First-principles data

r2SCAN gives the (110) facet of Mo₂W₃Nb [Imma, #74] (thickness t = 6.1 Å) an E_surf of 3.7 J m⁻².
r2SCAN gives the (110) facet of FeRuP₄ [P2/m, #10] (thickness t = 7.3 Å) an E_surf of 1.6 J m⁻².
HSE06 predicts that the (001) surface of PoSe3 [Im-3m] (17.6 Å film) (remark: doubtful: it includes the strain energy of another functional's geometry) has an E_surf of 0.1 J m⁻².
r2SCAN+SOC gives the (10-10) surface of Y3PtPd2Sn3 [P-62m] (6.4 Å film) (remark: doubtful: it includes the strain energy of another functional's geometry) an E_surf of 1.3 J m⁻².
PET-OMAD-S (machine-learned potential) predicts that the (100) facet of ordered Cd₀.₂Hg₀.₄Zn₀.₄Se [Imm2, #44] (thickness t = 8.3 Å) has an E_surf of 0.3 J m⁻².
HSE12s gives the (100) surface of V4Ru4Ir5 [I4/m] (14.5 Å film) (remark: doubtful: it includes the strain energy of another functional's geometry) an E_surf of 3.5 J m⁻².
r2SCAN gives the (100) surface of La5IrGa2 [Pbam] (19.8 Å film) an E_surf of 0.7 J m⁻².
r2SCAN+SOC predicts that the (100) surface of Rb2NaHgF6 [I4/m] (6.1 Å film) (remark: doubtful: it includes the strain energy of another functional's geometry) has an E_surf of 0.4 J m⁻².
PET-OMat-S (machine-learned potential) predicts that the (001) facet of Au₂NiLa [Cmcm, #63] (thickness t = 15.0 Å) has an E_surf of 1.0 J m⁻².
HSE12s predicts that the (110) facet of HgSb₂ [I4₁/amd, #141] (thickness t = 6.2 Å) (remark: doubtful: it includes the strain energy of another functional's geometry) has an E_surf of 0.5 J m⁻².
PBEsol predicts that the (010) facet of Cd₂MgSTe₂ [Cm, #8] (thickness t = 6.6 Å) has an E_surf of 0.3 J m⁻².
BEEF-vdW gives the (112̄0) facet of Au₂MgBa [R3̄m, #166] (thickness t = 14.1 Å) (remark: doubtful: it includes the strain energy of another functional's geometry) an E_surf of 0.6 J m⁻².
HSEsol gives the (110) facet of Ga₂MoTi₃ [P4/mmm, #123] (thickness t = 4.5 Å) (remark: doubtful: it includes the strain energy of another functional's geometry) an E_surf of 2.3 J m⁻².
r2SCAN gives the (001) facet of Sn₃HgSbAs [P2₁/m, #11] (thickness t = 8.9 Å) an E_surf of 0.3 J m⁻².
optPBE-vdW predicts that the (112̄0) facet of ordered Mg₀.₂Cd₀.₄Zn₀.₄Se [R3m, #160] (thickness t = 8.3 Å) (remark: doubtful: it includes the strain energy of another functional's geometry) has an E_surf of 0.4 J m⁻².
r2SCAN+SOC gives the (100) facet of PtZr₂Si₂ [Immm, #71] (thickness t = 3.8 Å) (remark: doubtful: it includes the strain energy of another functional's geometry) an E_surf of 2.3 J m⁻².
r2SCAN gives the (100) facet of SnAgBa [P4/nmm, #129] (thickness t = 7.3 Å) an E_surf of 0.6 J m⁻².
SevenNet-l3i5 (machine-learned potential) predicts that the (111) facet of In₂Ti₆O [Fm3̄m, #225] (thickness t = 14.3 Å) has an E_surf of 1.4 J m⁻².
r2SCAN+D3(BJ) predicts that the (100) facet of K₂CsAsO₄ [I4̄2m, #121] (thickness t = 9.6 Å) has an E_surf of 0.5 J m⁻².
PBEsol predicts that the (110) facet of ZnMg₂N₂ [I4/mmm, #139] (thickness t = 13.3 Å) has an E_surf of 0.7 J m⁻².
r2SCAN predicts that the (101̄0) facet of InPdHf [P6̄2m, #189] (thickness t = 6.6 Å) has an E_surf of 1.8 J m⁻².
r2SCAN+SOC gives the (101̄0) facet of Al₃RhMg₃Si₂ [P6̄2m, #189] (thickness t = 5.8 Å) (remark: doubtful: it includes the strain energy of another functional's geometry) an E_surf of 1.1 J m⁻².
PET-MAD-S 1.6+D3(BJ) (machine-learned potential) predicts that the (101̄0) facet of Sr₂NH [R3̄m, #166] (thickness t = 6.5 Å) has an E_surf of 1.3 J m⁻².
PBEsol gives the (010) facet of Ta₅ZrC₆ [Cmmm, #65] (thickness t = 20.1 Å) an E_surf of 1.8 J m⁻².